compound; symmetry; theory; result; measured
BiSeBr; #160; r²SCAN+D3(BJ); calculated E_gap 1.59 eV; BiSeBr (Pnma): optical gap = 1.54 eV (light polarised E perpendicular to c)
W2GeP; P4mm; PET-OMAD-S (machine-learned potential); average volume per atom 14.4 Å³ per atom; -
Cu2HgIn2Se3S2; #8; vdW-DF2; formation enthalpy -0.42 eV per atom; -
Mg3GeSe4; #121; hybrid DFT (HSE06); calculated lowest direct bandgap 2.581 eV; -